First-principles data

* gaseous [CuEt]2: PBE0-D3(BJ) dipole moment 0.00 D, HOMO energy -5.24 eV, calculated HOMO-LUMO gap 4.75 eV, zero-point energy 334.7 kJ/mol, standard entropy at 298 K 397 J/(mol K), harmonic wavenumber of the strongest infrared band 3051 cm-1
* isolated system of one neutral krypton atom and one neutral ruthenium atom, positive sign corresponds to δ+ on Ru, lowest electronic state obtained: scalar-relativistic r2SCAN dipole moment (2.4 Å apart) -2.84 D, dipole moment (2.6 Å apart) -2.38 D, dipole moment (2.8 Å apart) -1.91 D, dipole moment (3 Å apart) -1.47 D, dipole moment (3.25 Å apart) -1.01 D
* gaseous Zr(N(CH3)2)3Cp: PBE0-D3(BJ) dipole moment 0.27 D, HOMO energy -5.50 eV, calculated HOMO-LUMO gap 5.17 eV, zero-point energy 861.6 kJ/mol, standard entropy at 298 K 606 J/(mol K)
* gaseous ScMe, name: methylscandium: ωB97M-V without VV10//ωB97X-D3(BJ) (remark: spin-contaminated) dipole moment 1.30 D